Calculated properties

r²SCAN molecular dynamics gives the recoil ejection of HfCl(OH2) from the surface of amorphous HfO2 with 6.7 OH per nm², then modified (added HCl: 3.3 per nm²) (kick along the outward normal to the group fragment of 1 Hf, 1 Cl, 1 O and 2 H as a whole, which has 5 Hf-O bonds to the surface and whose Hf lies 2.37 Å below the highest atom, 1.19 nm² cell at 0 K, one trajectory after a recoil of 11.6 eV, the departing fragment being the kicked atoms with any ligands that hung on them, less any that have broken away) (remark: may be off, as the trajectory didn't conserve energy well; a learned potential made the glass) a peak force opposing the fragment's departure of 6.81 eV/Å and a height gained by the departing fragment at the maximum pull-back force of 0.96 Å.